{"compound": "MgO(001) covered by Ta(110)", "method": "r2SCAN+rVV10", "interfacial distance [Å]": 2.54}